PBEsol gives HfPtNiGa (P-6m2) (remark: without LO-TO splitting) a highest optical phonon frequency at Γ of 242 1/cm.